First-principles data

## anatase polymorph of TiO₂ with substitution of 1 Ti by W and 2 O by N in every 8 formula units, relaxed to zero stress, lowest-energy configuration sampled
r2SCAN+rVV10 results
remark: this method missed its lab check; these methods wrongly put other TiO2 phases below rutile
relative energy (rutile = 0): -18.2 meV per formula unit